Formula; Space group; System; Theory; Result
Sc4HfTiIr6; C2/m; -; DFT-PBEsol; "average DOS within approximately ±0.4 eV of the Fermi level 0.490 states/eV per atom; arithmetic mean of the Voigt and Reuss shear moduli 83.67 GPa; Young's modulus (Voigt–Reuss–Hill average) 219.6 GPa; highest zone-center phonon frequency of the computed cell 294.3 cm⁻¹; mixing enthalpy with respect to Cmmm Sc₂HfIr₃ and Cmmm Sc₂TiIr₃ 4.677 meV per atom; Hill-averaged Poisson ratio 0.312"
Mo₂WRu₃Ni₆; C2/m; under biaxial strain of -3.6% in the (001) plane; DFT-r2SCAN; "average DOS within approximately ±0.4 eV of the Fermi level 0.804 states/eV per atom; E(ε) − E(0) 63.09 meV per atom; direction-averaged in-plane stress σ_ip (positive for tension) -24.15 GPa"
SnGe₅; Cm; -; WC; average DOS within approximately ±0.4 eV of the Fermi level 0.085 states/eV per atom
Ba₃Mg₂ZnCu₆; C2/m; -; r2SCAN+SOC; average DOS within approximately ±0.4 eV of the Fermi level 0.496 states/eV per atom
FeN; I4/mmm; -; DFT-r2SCAN; "average DOS within approximately ±0.4 eV of the Fermi level 0.769 states/eV per atom; highest zone-center phonon frequency of the computed cell 511.9 cm⁻¹; largest on-site spin moment 3.240 μB"
CoNi₃Ga₄Ge₄; I4̄2m; -1.2% [110] uniaxial strain; TASK; average DOS within approximately ±0.4 eV of the Fermi level 0.432 states/eV per atom
HfNi₂Cu₃; Cmmm; -; DFT-PBEsol; "average DOS within approximately ±0.4 eV of the Fermi level 0.553 states/eV per atom; highest zone-center phonon frequency of the computed cell 378.5 cm⁻¹"
In3BiO7; Cmcm; -; DFT-PBEsol; "average DOS within approximately ±0.4 eV of the Fermi level 0.221 states/eV per atom; arithmetic mean of the Voigt and Reuss shear moduli 55.70 GPa; Young's modulus (Voigt–Reuss–Hill average) 149.5 GPa; highest zone-center phonon frequency of the computed cell 720.7 cm⁻¹; Hill-averaged Poisson ratio 0.342; longitudinal wave velocity of the polycrystalline aggregate 5.438 km s⁻¹"